{"compound": "ordinary-density a-SiO2 constructed with a bond-switching algorithm", "system": "reaction Si-O + HF → Si-F + H-O of one molecule with one Si-O bond, one typical bond, r = 1.62 Å, θ(Si–O–Si) = 157°, nearest neighbors of attacked Si: 4 O, of leaving O: 2 Si", "method": "PBE0-D3(BJ) on r2SCAN+rVV10 geometries", "remark": "the same calculation in r2SCAN+rVV10 missed its lab check on reaction energies; the glass is a bond-switching model", "ΔrE relative to the infinitely separated molecule and glass, negative if exoergic [eV]": 0.31}